DFT results

At the r2SCAN+rVV10 level, a freestanding (111)-oriented Hf0.5Zr0.5O2 thin film 6 cation layers thick, cut from the ferroelectric orthorhombic Pca2_1 phase (polar axis c, Hf and Zr in alternate planes, with 1 × (OH⁻ added on the positive face and H⁺ added on the negative face), doped with 2 Gd for Hf and 1 O vacancy per 45 Å² cell, dopants in the outermost cation layer at the polarization's positive face) (remark: this method missed its lab check; includes a lasting rearrangement of the host; the doped film is only metastable with the dopants in the middle) shows a segregation energy from the film's middle (negative if favorable) of -1.192 eV per Gd.